Cu4UO5 (space group I4/m, no. 87)
functional: LDA
remark: doubtful
hole mass (harmonic mean over directions): 2.313 m_e